Computed values

RPBE on r2SCAN+rVV10 geometries predicts that individual Ca atom on a free-standing 1H-WSe2 membrane with a hole of one W atom and the six Se atoms bonded to it (remark: the same calculation in r2SCAN+rVV10 missed its lab check; the empty opening is metastable) has a binding energy at the most stable site, relative to the free atom (positive = bound) of 4.65 eV, a penetration transition-state energy vs. free atom of -4.59 eV, an energy change from an adatom on the pristine sheet to the most stable site of -4.59 eV and an energy change from an adatom on the pristine sheet to the transition state for crossing the sheet of -4.53 eV. rev-vdW-DF2 gives the band of the up-and-down vibration of H bonded to three Mo (mixed with the in-plane vibration of H bonded to three Mo; one mode per cell) at the reacting site before the step Me* + H* → CH4 (earlier: CH4 dissociates at a bond to H) on clean Mo(110) surface (1.1 nm² per periodic cell) (remark: not checked against measurements) an IR intensity per cell from the dynamic dipole normal to the surface of 0.3 km/mol. DD-PBE0 on HSE06 geometries gives interstitial Fe in zinc-blende GaAs (F-43m) (charge +1, spin 3/2, about C3v symmetry, nucleus: Ga with 4 As at 2.39 to 2.50 Å and 1 Fe at 2.62 Å, 2.62 Å from the atom with the most spin) (remark: the isotropic part lacks core polarization) an isotropic hf interaction constant a of ⁶⁹Ga of -18.5 MHz and a ⁶⁹Ga anisotropic hyperfine parameter b (A∥ = a + 2b) of -0.50 MHz. HSE06 ΔSCF on r2SCAN+rVV10 geometries predicts that a C atom (in C2H3O2, which has no bond to the surface; bonded to 3 H and C) of reacted acetic acid (split into C2H3O2 (with no bond to the surface) and H (on N)) on NH2/H-terminated GaN(10-10) (one NH2 on each top-layer Ga, one H on each top-layer N) (coverage 1.01 × 10¹⁴ cm⁻²) (remark: its lab check passed, but had no case like this; other products may be lower) has a BE(C 1s) relative to E_vac of the surface prior to adsorption (single-line experimental calibration) of 289.23 eV. LAK on r2SCAN geometries predicts that an O atom (neighbours Ga at 1.86 Å (which has 4 O), Ga at 1.95 Å (5 O), Ga at 2.15 Å (5 O); 2.62 Å from the defect) at an O vacancy with one H 3.0 Å away (charge 0; as H on metal; the missing O was bonded to 3 Ga; the metals nearest to the vacant site are Ga at 1.2 Å, Ga at 1.8 Å, Ga at 2.5 Å, Ga at 3.1 Å and Ga at 3.2 Å) in Ga2O3 with an amorphous structure (remark: a learned potential made the glass; this form is never the stable one in HSE06) has a s contribution to the local spin moment in the PAW sphere of 0.006 electrons and an atomic p spin population (PAW sphere) of 0.073 electrons. r2SCAN-D4//ωB97X-D3(BJ) predicts that the reactant complex of the gas-phase oxidative addition Rh(MeCp) + PH3 → RhH(MeCp)(PH2) (triplet spin state) (remark: not checked against measurements) has a relative enthalpy at 298 K (vs. separated reactants) of -186.0 kJ/mol. PBEsol on HSE06 geometries predicts that Ag on Al's site in wurtzite AlN (P63mc) (charge +1, spin 3/2, about C3v symmetry, nucleus: Al with 4 N at 1.88 to 1.89 Å, 3.14 Å from the atom with the most spin, mean of 3 alike) has an e²qQ/h of ²⁷Al of 3.12 MHz and an atomic spin population (Voronoi partitioning) of 0.005 electrons. PBEsol on rescaled r2SCAN geometries predicts that cleavage on the (110) plane of PbSe (#225) (stepped cut, 6.18 × 8.74 Å cell) (remark: not checked against measurements) has a relaxed work of separation W_sep for the lowest-energy structure found with r2SCAN (both surfaces combined) of 0.729 J m⁻². HISS predicts that regular network O atom close to the interface of amorphous Al2O3 on amorphous InGaZn4O7 (3.0 Å into the amorphous Al2O3 from interface 1, total charge +1, reaction: O-H → H on another O, sought towards the channel's middle) (remark: one path at one site in one model; the top is that of the reactants' approach, before the bond breaks; not checked against measurements) has an E_a (forward) of 0.18 eV and a reverse activation energy of 1.67 eV. PW6B95-D3(BJ)//ωB97X-D3(BJ) predicts that the gas-phase reaction HfCp2Cl2 + Si(OSiH3)3 → HfCp2Cl + SiCl(OSiH3)3 (second reactant: a molecular model of an E′ centre, which is a threefold Si with an unpaired electron; surface modeled: silica) (remark: not checked against measurements; strong spin-orbit coupling is left out) has a doublet TS enthalpy relative to isolated reactants (T = 298 K) of -3.1 kJ/mol. PBE0-D3(BJ)//ωB97X-D3(BJ) predicts that the pre-reaction complex of the gas-phase protolysis In(CH3)3 + CH3SH → In(CH3S)(CH3)2 + CH4 (calculated as a singlet) (remark: not checked against measurements) has a relative enthalpy at 298 K (vs. separated reactants) of -42.1 kJ/mol. r2SCAN predicts that Al at the Σ9 (114)[1-10] symmetric tilt grain boundary in fcc Ir (substituting for Ir, 3.19 solute atoms per nm²) (remark: a lower structure may exist) has a shortest Al–Ir interatomic distance of 2.51 Å, a minimum Al-Al distance of 2.72 Å, a Bader partial charge on the Al solute of 2.24 e and an expansion normal to the boundary relative to the clean boundary of -0.08 Å.